First-principles data

Crystal; Space group; System; Functional; Remark; Result
Ca-Ti-In-Ga compound CaTi2In3Ga; Fmm2; -; SCAN+rVV10; -; "density of states within about 0.4 eV of the Fermi level 0.743 states/eV per atom; energy of mixing from CaTi2Ga4 and CaTi2In4 in the I4/mmm structure 19.77 meV/atom"
Ta3Ir2PdGaAl2; Amm2; -; PBEsol; -; density of states within about 0.4 eV of the Fermi level 0.500 states/eV per atom
Ta-Pd compound TaPd2; Immm; Ag atom occupying a Pd lattice site (Ag_{Pd}), 1-in-18 replacement; HSE06; -; density of states within about 0.4 eV of the Fermi level 0.455 states/eV per atom
cubic Laves phase Co2Ta; -; -; HSEsol; doubtful: the run may have ended in a false, metastable or unconverged electronic or spin state; "density of states within about 0.4 eV of the Fermi level 0.654 states/eV per atom; spin polarisation near the Fermi level -20.95 %; largest spin moment on one atom 2.238 μB"
BiY8Te4Se3; R-3m; S atom occupying a Se lattice site (S_{Se}), 1-in-6 replacement; r2SCAN; -; density of states within about 0.4 eV of the Fermi level 0.415 states/eV per atom
Zr-Pd-Al compound ZrPd4Al3; R-3m; Ta atom occupying a Zr lattice site (Ta_{Zr}), 1-in-4 replacement; HISS; -; density of states within about 0.4 eV of the Fermi level 0.351 states/eV per atom
La-Ni-Al compound La3NiAl5; P31m; neutral antisite Ni on the Al sublattice (Ni_{Al}) (9-fold site), 27 atoms/cell; PBEsol; -; density of states within about 0.4 eV of the Fermi level 0.661 states/eV per atom
Ca2FeIrO6; C2/m; neutral O vacancy (3-fold site), 40-atom cell; r2SCAN; "not the ground state; doubtful"; "density of states within about 0.4 eV of the Fermi level 0.321 states/eV per atom; spin polarisation near the Fermi level -18.61 %; net spin moment of the cell 22.09 μB; largest spin moment on one atom 3.918 μB"
Hf-Ru-Rh compound Hf2RuRh; Fm-3m; Fe atom occupying a Rh lattice site (Fe_{Rh}), 1-in-8 replacement; MS-PBEl; -; "density of states within about 0.4 eV of the Fermi level 0.669 states/eV per atom; spin polarisation near the Fermi level 5.79 %; net spin moment of the cell 1.915 μB; largest spin moment on one atom 1.638 μB"
ZrTi3Fe4; P4/mmm; neutral Zr-on-Ti antisite (site 2 of 3), 32-atom cell; HSE06; doubtful; density of states within about 0.4 eV of the Fermi level 0.165 states/eV per atom
TiS; P63/mmc; V substituting for Ti, 1 in 18; PBEsol; -; density of states within about 0.4 eV of the Fermi level 0.575 states/eV per atom
Ca-Pt-Ni compound Ca3Pt2Ni7; R-3m; neutral Ni vacancy (V_{Ni}) (7-fold site), 36 atoms/cell; r2SCAN; -; "density of states within about 0.4 eV of the Fermi level 0.798 states/eV per atom; spin polarisation near the Fermi level -41.41 %; net spin moment of the cell 8.303 μB; largest spin moment on one atom 0.491 μB"
Ca2Ir3PdGe4 (calcium iridium palladium germanide); P-4m2; neutral native Ge interstitial (Ge_{i}), 30 atoms/cell; HSE12s; -; density of states within about 0.4 eV of the Fermi level 0.385 states/eV per atom
YScSe2 (yttrium scandium selenide); R-3m; -; LDA; -; density of states within about 0.4 eV of the Fermi level 0.565 states/eV per atom
Hf4SiN3; P63/mmc; O atom occupying a N lattice site (O_{N}) (site 1 of 2), 1-in-18 replacement; HISS; doubtful: the k-mesh, or the interpolation on it, may be too coarse; density of states within about 0.4 eV of the Fermi level 0.304 states/eV per atom
Nb-Au compound Nb3Au2; I4/mmm; Pb atom occupying an Au lattice site (Pb_{Au}), 1-in-10 replacement; PBEsol; -; density of states within about 0.4 eV of the Fermi level 0.598 states/eV per atom
W-Mo-Ir-Pt compound WMo5Ir4Pt2; Pmm2; neutral antisite W on the Pt sublattice (W_{Pt}) (site 1 of 2), 48 atoms/cell; HSE12s; -; density of states within about 0.4 eV of the Fermi level 0.549 states/eV per atom
Ti-Ir-Co compound Ti3IrCo2; P-3m1; -; PBEsol; -; "density of states within about 0.4 eV of the Fermi level 0.981 states/eV per atom; spin polarisation near the Fermi level 11.95 %; shear modulus (Hill average) 69.22 GPa; Young's modulus (Hill average) 186.0 GPa; elastic constant C11 299.9 GPa; elastic constant C12 156.7 GPa"
Ba-Ca-Ga compound BaCaGa; P4/nmm; neutral native Ca interstitial (Ca_{i}), 24 atoms/cell; LDA; -; density of states within about 0.4 eV of the Fermi level 1.007 states/eV per atom
Sr4Au5Ge3 (strontium gold germanide); Cm; In atom occupying an Au lattice site (In_{Au}) (site 4 of 5), 1-in-15 replacement; r2SCAN+D3(BJ); -; density of states within about 0.4 eV of the Fermi level 0.320 states/eV per atom
KTlTe5 (potassium thallium telluride); Cm; Cs atom occupying a K lattice site (Cs_{K}), 1-in-4 replacement; PBEsol; -; density of states within about 0.4 eV of the Fermi level 0.201 states/eV per atom
Pd2SnSe3 (palladium tin selenide); P-3; neutral Se vacancy (V_{Se}), 36 atoms/cell; r2SCAN; -; density of states within about 0.4 eV of the Fermi level 0.433 states/eV per atom
Zr-Pt-Ga compound Zr2PtGa3; P63/mmc; neutral B in an interstitial position (B_{i}), 36 atoms/cell; r2SCAN+SOC; -; density of states within about 0.4 eV of the Fermi level 0.589 states/eV per atom
RhBiS2 (rhodium bismuth sulfide); R-3m; Cl atom occupying a S lattice site (Cl_{S}), 1-in-14 replacement; LDA; -; density of states within about 0.4 eV of the Fermi level 0.243 states/eV per atom